HfTaGaC [P-3m1] by DFT (r2SCAN) → formation energy per atom -0.7 eV per atom
ZrTi2TaN4 [R3m] by DFT (PBEsol) → formation energy per atom -1.7 eV per atom
BaPtSn [P-6m2] by DFT (r2SCAN) → formation energy per atom -0.8 eV per atom
ZrTe2S [P2_1/m] by r2SCAN+D3(BJ)-ATM → formation energy per atom -1.0 eV per atom
BaCu2O2 [I4_1/amd] by hybrid DFT (HSE06) → formation energy per atom -1.4 eV per atom
Ga4In2N2Sb3As [P1] by hybrid DFT (HSE06) → formation energy per atom -0.1 eV per atom
ordered PbS0.25Se0.75 [R-3m] by PET-OMat-S (machine-learned potential) → formation energy per atom -0.6 eV per atom
Pb9Te2Se [C2/m] by DFT (PBEsol) (remark: doubtful: it relaxed to a cell whose proportions differ from the given one's by over 8%) → formation energy per atom -0.1 eV per atom